Simulation summary

ScTaC (F-43m) was studied in r2SCAN, where its volume equals 15.2 Å³ per atom.

The (001) face of CuLiO<sub>2</sub> (P-4m2) was studied in r2SCAN+U, where its surface energy equals 0.16 J/m².